Simulation summary

Compound & Symmetry & System & Method & Remark & Result \\
\hline
C14 Co2Ta(10-10) surface & - & 4.1 Å thick film & DFT-PBE & - & surface energy 2.78 J/m² \\
SiO2 (silicon dioxide) & - & slab cut parallel to the (0001) plane, t ≈ 7 Å, outermost O atoms replaced with Se & DFT-PBE & - & electron affinity 4.09 eV \\
Mg4SnGeO4Se4 & Cm & - & DFT-PBEsol & doubtful: the cell and its end members may not have kept one structure & energy of mixing from Mg2GeO2Se2 and Mg2SnO2Se2 in the Cm structure -18.23 meV/atom \\
C14 CrBe2 & - & - & vdW-DF-cx & doubtful & density of states within about 0.4 eV of the Fermi level 0.368 states/eV per atom \\
Ti2ZrN3 & #164 & neutral vacant Zr site, periodic cell with 24 atoms & DFT-PBE & - & density of states within about 0.4 eV of the Fermi level 0.369 states/eV per atom \\
Bi2Se3O10 & #15 & neutral vacant Se site (4-fold site), periodic cell with 30 atoms & revPBE+D3(BJ) & - & calculated gap between filled and empty levels 0.935 eV \\
Cs2Ge2Cl3Br3 & #8 & - & DFT (LDA) & doubtful: the gap is so narrow that the bands may be inverted & electron effective mass 0.07 electron masses \\
HfSi3O8 & P2 & - & DFT-PBE & - & lattice constant a 4.401 Å; lattice constant b 5.147 Å; lattice constant c 4.742 Å \\